First-principles data

Li2Se in Pn-3m was studied in M11, where its calculated Eg^dir equals 8.064 eV.
Within HLE17, rock-salt CdS in Fm-3m (-4.5% biaxial strain in the (110) plane, other dimensions held) is found to have a calculated Eg^dir of 2.672 eV. Experiment gives unstrained CdS (hexagonal, P63mc) a band gap of 2.42 eV.
tetragonal GeO4Si in P-42_1m (+1.6% biaxial strain in (100), no Poisson relaxation) was studied in HSE06@PBE, where its calculated Eg^dir equals 4.451 eV.
pyrite-type GeN2 in Pa-3 (-3% [111] uniaxial strain) was studied in evGW@r2SCAN, where its calculated Eg^dir equals 5.215 eV and its median energy of optical transitions equals 10.83 eV.